1. BaPtBe (space group Cmce): HSE06 computed band gap 0.00 eV
2. Pd2ZrSn (space group Fm-3m): r2SCAN computed band gap 0.00 eV
3. Rh2Pt3Ga (space group C2/m, no. 12): r2SCAN computed band gap 0.00 eV
4. Cs3BiTe4 (space group P1): HSE06 computed band gap 1.63 eV
5. OsIr (space group Pmma, no. 51): r2SCAN computed band gap 0.00 eV
6. CaOsSi3 (space group I4mm, no. 107): r2SCAN computed band gap 0.00 eV
7. NaYNH (space group P4/mmm, no. 123): HSE06 computed band gap 2.01 eV
8. MgFe2Ge2 (space group I4/mmm): r2SCAN computed band gap 0.00 eV
9. YAgSe2 (space group Pnma, no. 62): DD-r2SCANH with spin-orbit coupling computed band gap 3.01 eV
10. ZrGeSi (space group Cmcm, no. 63): r2SCAN computed band gap 0.00 eV
11. SrCeN2 (space group R-3m, no. 166): r2SCAN+rVV10 computed band gap 1.40 eV
12. HgCd2Cl6 (space group C2/m, no. 12): r2SCAN+D4 computed band gap 3.11 eV
13. Au2ZrBr6 (space group C2/m, no. 12): HSE06 computed band gap 2.04 eV
14. Na2PO3 (space group C2/m, no. 12): HSE06 computed band gap 6.10 eV
15. ZrPd2 (space group I4/mmm, no. 139): r2SCAN computed band gap 0.00 eV
16. KZn4P3 (space group R-3m): HSE06 computed band gap 1.16 eV